1. Ta4Mn5CoAl2 [C2/m], (11-3)-oriented surface: r²SCAN surface energy per unit area 2.6 J/m2
2. Mn2IrPt [P4/mmm], (212)-oriented surface: r²SCAN E_vac − E_F 4.6 eV
3. FeGaB [P-6m2]: r²SCAN largest atomic magnetic moment 1.80 Bohr magnetons, J_s 0.00 T, spin polarization ratio at the Fermi energy (absolute value) 0.00 %, lowest energy among non-FM spin configurations, referenced to FM -154 meV per magnetic atom
4. Ba2CuZrN3 [Cmcm]: r²SCAN volume 21 Å3/atom
5. LaCr7V6O18 [R3]: HSE formation enthalpy -2.5 eV atom⁻¹
6. La2SiOSe4 [P21], spin-restricted: r2SCAN+rVV10 theoretical density 5.48 g/cm³, atomisation energy per atom 5.46 eV atom⁻¹
7. Au2ScRuO6 [Amm2]: r²SCAN theoretical density 7.85 g/cm³, atomisation energy per atom 4.76 eV atom⁻¹, total density of states (TDOS) at E_F 0.166 per eV per atom
8. InGaSb4 [Pm]: r2SCAN+rVV10 theoretical density 5.92 g/cm³, E_hull (compound itself excluded from the hull) 60 meV per atom, atomisation energy per atom 2.89 eV atom⁻¹, total density of states (TDOS) at E_F 0.10 per eV per atom